DFT results

Q: What does HSEsol give for tetragonal Gd3S2F4 (space group I4/mmm) (under uniaxial strain of +3% in the [001] direction)?
A: The magnetic moment per atom is 2.3 μB per atom.